Calculated properties

When PdRhIn2 [P4/mmm] is calculated with GGA-PBEsol (remark: without LO-TO splitting), the highest zone-center phonon is 173 cm-1.